Simulation summary

orthorhombic LaTaO4 by DFT-PBE -> E_form -3.26 eV/atom
ZnCdC2O6 [No. 148] by DFT-PBEsol -> m_h* (harmonic average over directions) 1.698 m₀, highest Γ-point phonon frequency of the simulation cell 1395 cm^-1, mixing enthalpy with respect to R-3c CdCO3 and R-3c ZnCO3 -0.619 meV per atom
HfPbGeSiO8 [P-1] by DFT (LDA) -> electron band mass 0.35 m₀
MgZnAl4Se8 [F-43m] by DFT-PBE -> electron band mass 0.11 m₀
MoSSe [No. 164], nanosheet, 4 layers by r2SCAN+rVV10 -> EA 4.73 eV
BiIn2SbTe6, nanosheet by hybrid DFT (HSE06) (remark: doubtful) -> E_vac − E_VBM 5.38 eV
BiSb3SeTe5 [No. 8], nanosheet, 1 layer by DFT (LDA) -> calculated smallest direct gap 0.935 eV
Ag-Cu compound AgCu [No. 156] by DFT (LDA) -> DOS near E_F (about ±0.2 eV) 0.283 states/eV per atom, ⟨v_F⟩ 11.38 10⁵ m/s
In3Al2PAs4 (010) surface [No. 8], 8.4 Å film by PET-OMat-S (machine-learned potential) -> surface energy σ 0.55 J/m2
NiSi2, (111) film, about 9 Å thick, with Mo for the outermost Si by DFT-PBEsol -> total magnetic moment per atom 0.46 μB/atom
fcc Pb by LAK (remark: doubtful) -> DOS near E_F (about ±0.4 eV) 0.524 states/eV per atom
Sb2STe2 [No. 160], nanosheet, 2 layers by DFT-PBE -> calculated smallest direct gap 0.361 eV